Calculated properties

With r²SCAN+rVV10, we obtain for InTaF6 in Fm-3m a magnetization M of 0.00 μB/atom.

With rev-vdW-DF2, we obtain for WSiP3 in P63/mmc a magnetization M of 0.00 μB/atom.

With PBEsol, we obtain for MgNi in P4/mmm a magnetization M of 0.00 μB/atom.

With HSE06+D3, we obtain for aluminum monosulfide in P63/mmc a magnetization M of 0.00 μB/atom.

With rev-vdW-DF2, we obtain for Ba3La2Te10 in I4/mmm a magnetization M of 0.00 μB/atom.

Calculations on Cs4RbInPb8 in R-3m with r²SCAN+rVV10 yield a magnetization M of 0.00 μB/atom.

Calculations on Ti3V5Al in Imm2 with r2SCAN yield a magnetization M of 0.00 μB/atom.

With r²SCAN+rVV10, we obtain for Ni2RhIr2 in C2/m (remark: the magnetic order is undecided) a magnetization M of 0.07 μB/atom.